* beta1-Cu3Al in Fm-3m: r2SCAN meta-GGA formation energy -0.18 eV per atom [experiment: Cu3Al (phase not stated): formation enthalpy -16.8 kcal/mol, or -0.182 eV/atom (298 K)]
* Fe2OF4 in P2/m: PBE+U formation energy -2.40 eV per atom
* SrMgSi2N4 in P-62c: r2SCAN meta-GGA formation energy -1.30 eV per atom
* Li2RhF7 in Cccm: DFT (PBE) formation energy -2.04 eV per atom
* PrZn3P3 in P63/mmc: DFT (PBE) formation energy -0.61 eV per atom
* SrPt2Au3 in P6/mmm: r2SCAN meta-GGA formation energy -0.48 eV per atom
* ZnAl2GeN4 in Cmc21: r2SCAN meta-GGA formation energy -0.97 eV per atom
* LuCoGaO4 in R3m: r²SCAN+U formation energy -2.54 eV per atom
* YAlB4 in Cmmm: r2SCAN meta-GGA formation energy -0.54 eV per atom
* CuVO3 in C2/c: DFT (PBE) formation energy -1.67 eV per atom
* Bi2MgO6 in P-31m, no spin: r²SCANh formation energy -1.24 eV per atom
* NaMnBr3 in R3c: r²SCAN+U+rVV10 formation energy -1.44 eV per atom
* HfCrP in Pnma: r2SCAN meta-GGA formation energy -0.95 eV per atom
* HgCr(BF4)2 in P-1: r²SCAN+rVV10 formation energy -2.67 eV per atom
* K3Tl3Cr2Se6 in P-62m: DFT (PBE) formation energy -0.67 eV per atom
* EuIrAl4Si2 in P4/mmm: r2SCAN meta-GGA formation energy -0.66 eV per atom
* Bi4SnTe7 in P-3m1: rev-vdW-DF2 formation energy -0.24 eV per atom [experiment: formation enthalpy -255.8 kJ/mol (298 K, EMF)]
* LiNiF4 in Cmc21: r²SCAN+U formation energy -2.24 eV per atom
* Y3Sb in P63/mmc: DFT (PBE) formation energy -0.46 eV per atom
* NdMn2Si2 in I4/mmm: DFT (PBE) formation energy -0.56 eV per atom
* cubic cesium strontium chloride in Pm-3m: DFT (PBE) formation energy -2.34 eV per atom
* Rb2K5Br7 in Immm: r²SCAN+rVV10 formation energy -1.94 eV per atom
* Cu2B2S3 in R-3c: DFT (PBE) formation energy 0.00 eV per atom
* TiSiSb in P4/nmm: DFT (PBE) formation energy -0.47 eV per atom
* BaMn2Bi2 in I4/mmm: r2SCAN meta-GGA formation energy -0.55 eV per atom
* BiPdO2Br in Cmcm: r²SCANh formation energy -0.85 eV per atom
* Ba2BiNbO6 in R-3: DFT (PBE) formation energy -2.46 eV per atom
* LuSBr in Pmmn: r²SCAN+rVV10 formation energy -2.23 eV per atom
* Ra4Bi3O10 in I4/mmm: r2SCAN meta-GGA formation energy -2.02 eV per atom
* K2Mo2O5(C2O4)2·2H2O in P21/c: r²SCAN+U+rVV10 formation energy -1.55 eV per atom
* CuSi2N3 in Imm2: r2SCAN meta-GGA formation energy -0.85 eV per atom
* Pa2Ru2In in P4/mbm: r2SCAN meta-GGA formation energy -0.54 eV per atom